Calculated properties

LAK on r2SCAN geometries predicts that a Zn atom (neighbours O at 1.90, 1.94, 2.03 and 2.09 Å; nearest metal In at 2.92 Å; 4.38 Å from the defect) at an O vacancy holding one H (charge 0; as H on metal; the missing O was bonded to 2 In, 1 Ga and 1 Zn; nearest metals Zn at 1.6 Å, In at 2.1 Å, In at 2.7 Å, Ga at 3.2 Å and Zn at 3.5 Å) in amorphous InGaZnO4 of low density (5.53 g/cm³) (remark: not checked against measurements; a learned potential made the glass; the isotropic part lacks core polarization; this form is never the stable one in HSE06) has an isotropic value of the ⁶⁷Zn hyperfine A tensor of 6.3 MHz, a smallest-magnitude ⁶⁷Zn A-tensor principal component of 5.8 MHz, a principal value of A(⁶⁷Zn) with the second-largest magnitude of 5.9 MHz and a ⁶⁷Zn hyperfine principal value (largest in magnitude) of 7.3 MHz.
LAK on r2SCAN geometries gives a Zn atom (neighbours O at 1.87, 1.94 and 2.02 Å; nearest metal Zn at 2.65 Å; 2.05 Å from the defect) at an O vacancy (charge +1; the missing O was bonded to 1 Ga and 3 Zn; nearest metals Zn at 1.4 Å, Zn at 2.1 Å, Zn at 2.2 Å, Ga at 2.3 Å and Zn at 3.4 Å) in amorphous gallium zinc oxide with an atomic Ga:Zn ratio of 1:5 (remark: not checked against measurements; a learned potential made the glass; the isotropic part lacks core polarization; this form is never the stable one in HSE06) an isotropic value of the ⁶⁷Zn hyperfine A tensor of 171 MHz, a smallest-magnitude ⁶⁷Zn A-tensor principal component of 158 MHz, a principal value of A(⁶⁷Zn) with the second-largest magnitude of 161 MHz and a ⁶⁷Zn hyperfine principal value (largest in magnitude) of 193 MHz.
r²SCAN gives a Zn atom (neighbours O at 1.94, 2.00, 2.11, 2.28 and 2.41 Å; nearest metal Ga at 2.93 Å; 4.37 Å from the defect) at an O vacancy (charge +1; the missing O was bonded to 2 Ga and 1 Zn; nearest metals Ga at 1.8 Å, Zn at 2.2 Å, Ga at 2.3 Å, Zn at 3.1 Å and Ga at 3.1 Å) in amorphous In-Ga-Zn-O (In:Ga:Zn = 1:3:6) (remark: not checked against measurements; a learned potential made the glass; it may ionize in a larger cell; the isotropic part lacks core polarization; this form is never the stable one in HSE06) an isotropic value of the ⁶⁷Zn hyperfine A tensor of 18.3 MHz, a smallest-magnitude ⁶⁷Zn A-tensor principal component of 18.0 MHz, a principal value of A(⁶⁷Zn) with the second-largest magnitude of 18.3 MHz and a ⁶⁷Zn hyperfine principal value (largest in magnitude) of 18.5 MHz.
HSE06 on r2SCAN geometries predicts that a Zn atom (neighbours O at 1.92, 1.95 and 1.96 Å; nearest metal Ga at 2.70 Å; 1.92 Å from the defect) at an O vacancy (charge +1; the missing O was bonded to 1 In and 2 Zn; nearest metals Zn at 1.8 Å, In at 1.9 Å, Zn at 1.9 Å, Zn at 2.9 Å and In at 3.0 Å) in amorphous In-Ga-Zn-O (In:Ga:Zn = 1:1:4) (remark: not checked against measurements; a learned potential made the glass; the isotropic part lacks core polarization; this form is never the stable one in HSE06) has an isotropic value of the ⁶⁷Zn hyperfine A tensor of 45.6 MHz, a smallest-magnitude ⁶⁷Zn A-tensor principal component of 37.2 MHz, a principal value of A(⁶⁷Zn) with the second-largest magnitude of 40.5 MHz and a ⁶⁷Zn hyperfine principal value (largest in magnitude) of 59.1 MHz.
r²SCAN predicts that a Zn atom (neighbours O at 1.89, 1.91 and 1.93 Å; nearest metal Ga at 2.97 Å; 2.3 Å from the defect) at an O vacancy (charge +1; the missing O was bonded to 1 Ga and 2 Zn; nearest metals Ga at 1.9 Å, Zn at 2.3 Å, Zn at 2.5 Å, Ga at 3.3 Å and Ga at 3.5 Å) in amorphous Ga-Zn oxide (Ga:Zn = 5:1) (remark: not checked against measurements; a learned potential made the glass; the isotropic part lacks core polarization; this form is never the stable one in HSE06) has an isotropic value of the ⁶⁷Zn hyperfine A tensor of 29.5 MHz, a smallest-magnitude ⁶⁷Zn A-tensor principal component of 26.6 MHz, a principal value of A(⁶⁷Zn) with the second-largest magnitude of 26.9 MHz and a ⁶⁷Zn hyperfine principal value (largest in magnitude) of 35.1 MHz.
r²SCAN gives a Zn atom (neighbours O at 1.88, 1.94 and 1.94 Å; nearest metal Ga at 2.80 Å; 2.35 Å from the defect) at an O vacancy holding one H (charge 0; as H on metal; the missing O was bonded to 1 Ga and 3 Zn; nearest metals Zn at 1.7 Å, Zn at 2.0 Å, Ga at 2.2 Å, Zn at 2.3 Å and Ga at 3.3 Å) in amorphous gallium zinc oxide with an atomic Ga:Zn ratio of 1:1 (remark: not checked against measurements; a learned potential made the glass; the isotropic part lacks core polarization; this form is never the stable one in HSE06) an isotropic value of the ⁶⁷Zn hyperfine A tensor of 39.0 MHz, a smallest-magnitude ⁶⁷Zn A-tensor principal component of 30.0 MHz, a principal value of A(⁶⁷Zn) with the second-largest magnitude of 37.6 MHz and a ⁶⁷Zn hyperfine principal value (largest in magnitude) of 49.2 MHz.
HSE06 on r2SCAN geometries gives a Zn atom (neighbours O at 1.90, 1.96, 2.02, 2.10 and 2.13 Å; nearest metal Ga at 2.73 Å; 3.67 Å from the defect) at interstitial H (charge 0; as H on metal; nearest metals Zn at 1.6 Å, In at 2.2 Å, Ga at 2.5 Å, Ga at 3.1 Å and Ga at 3.2 Å) in amorphous In-Ga-Zn oxide (In:Ga:Zn = 1:3:2) (remark: a learned potential made the glass; the structure isn't a minimum in HSE06; the isotropic part lacks core polarization; this form is never the stable one in HSE06) an isotropic value of the ⁶⁷Zn hyperfine A tensor of -45.6 MHz, a smallest-magnitude ⁶⁷Zn A-tensor principal component of -33.0 MHz, a principal value of A(⁶⁷Zn) with the second-largest magnitude of -45.9 MHz and a ⁶⁷Zn hyperfine principal value (largest in magnitude) of -58.1 MHz.
LAK on r2SCAN geometries gives a Zn atom (neighbours O at 1.90, 1.97, 2.01 and 2.07 Å; nearest metal Ga at 2.74 Å; 2.32 Å from the defect) at interstitial H (charge 0; as H on metal; nearest metals Zn at 1.8 Å, Zn at 2.3 Å, Zn at 2.4 Å, Ga at 2.7 Å and Ga at 2.8 Å) in amorphous gallium zinc oxide with an atomic Ga:Zn ratio of 1:2 (remark: a learned potential made the glass; the structure isn't a minimum in HSE06; the isotropic part lacks core polarization; this form is never the stable one in HSE06) an isotropic value of the ⁶⁷Zn hyperfine A tensor of -13.0 MHz, a smallest-magnitude ⁶⁷Zn A-tensor principal component of -11.0 MHz, a principal value of A(⁶⁷Zn) with the second-largest magnitude of -13.3 MHz and a ⁶⁷Zn hyperfine principal value (largest in magnitude) of -14.8 MHz.
LAK on r2SCAN geometries predicts that a Zn atom (neighbours O at 1.94, 1.95 and 1.99 Å; nearest metal Zn at 2.85 Å; 1.87 Å from the defect) at an O vacancy (charge +1; the missing O was bonded to 1 In, 1 Ga and 2 Zn; nearest metals Zn at 1.9 Å, Zn at 1.9 Å, In at 2.2 Å, Ga at 2.9 Å and Ga at 3.6 Å) in amorphous In-Ga-Zn-O (In:Ga:Zn = 1:1:2) (remark: not checked against measurements; a learned potential made the glass; it may ionize in a larger cell; the isotropic part lacks core polarization; this form is never the stable one in HSE06) has an isotropic value of the ⁶⁷Zn hyperfine A tensor of 169 MHz, a smallest-magnitude ⁶⁷Zn A-tensor principal component of 160 MHz, a principal value of A(⁶⁷Zn) with the second-largest magnitude of 161 MHz and a ⁶⁷Zn hyperfine principal value (largest in magnitude) of 187 MHz.
LAK on r2SCAN geometries gives a Zn atom (neighbours O at 1.97, 1.98 and 1.98 Å; nearest metal Zn at 2.79 Å; 1.88 Å from the defect) at an O vacancy (charge +1; the missing O was bonded to 4 Zn; nearest metals Zn at 1.9 Å, Zn at 1.9 Å, Zn at 2.0 Å, Zn at 2.1 Å and Zn at 3.5 Å) in amorphous indium zinc oxide with an atomic In:Zn ratio of 1:5 (remark: not checked against measurements; a learned potential made the glass; it may ionize in a larger cell; the isotropic part lacks core polarization; this form is never the stable one in HSE06) an isotropic value of the ⁶⁷Zn hyperfine A tensor of 166 MHz, a smallest-magnitude ⁶⁷Zn A-tensor principal component of 158 MHz, a principal value of A(⁶⁷Zn) with the second-largest magnitude of 159 MHz and a ⁶⁷Zn hyperfine principal value (largest in magnitude) of 180 MHz.
LAK on r2SCAN geometries gives a Zn atom (neighbours O at 1.90, 1.97, 2.00 and 2.17 Å; nearest metal Zn at 2.95 Å; 4.84 Å from the defect) at an O vacancy (charge +1; the missing O was bonded to 1 In, 1 Ga and 1 Zn; nearest metals Ga at 1.8 Å, Zn at 2.1 Å, In at 2.4 Å, Zn at 3.3 Å and Zn at 3.8 Å) in amorphous In-Ga-Zn-O (In:Ga:Zn = 5:1:6) (remark: not checked against measurements; a learned potential made the glass; it may ionize in a larger cell; the isotropic part lacks core polarization; this form is never the stable one in HSE06) an isotropic value of the ⁶⁷Zn hyperfine A tensor of 17.5 MHz, a smallest-magnitude ⁶⁷Zn A-tensor principal component of 16.3 MHz, a principal value of A(⁶⁷Zn) with the second-largest magnitude of 16.6 MHz and a ⁶⁷Zn hyperfine principal value (largest in magnitude) of 19.5 MHz.
HSE06 on r2SCAN geometries gives a Zn atom (neighbours O at 1.90 and 1.98 Å; H at 1.61 Å; nearest metal In at 2.82 Å; 1.61 Å from the defect) at an O vacancy holding one H (charge 0; as H on metal; the missing O was bonded to 2 In and 1 Zn; nearest metals Zn at 1.8 Å, In at 2.1 Å, In at 2.4 Å, Zn at 2.9 Å and Ga at 3.6 Å) in amorphous In-Ga-Zn oxide (In:Ga:Zn = 2:1:2) (remark: not checked against measurements; a learned potential made the glass; the isotropic part lacks core polarization; this form is never the stable one in HSE06) an isotropic value of the ⁶⁷Zn hyperfine A tensor of 131 MHz, a smallest-magnitude ⁶⁷Zn A-tensor principal component of 119 MHz, a principal value of A(⁶⁷Zn) with the second-largest magnitude of 120 MHz and a ⁶⁷Zn hyperfine principal value (largest in magnitude) of 153 MHz.